Simulation summary

At the r2SCAN level, LaZrS3 in Cmcm shows an interband contribution to ε_2 at 3 eV of 3.3 and an interband contribution to ε_2 at 5 eV of 7.0.

At the r2SCAN level, Ca2IrPdSn4 in Amm2 shows an interband contribution to ε_2 at 3 eV of 12 and an interband contribution to ε_2 at 5 eV of 7.7.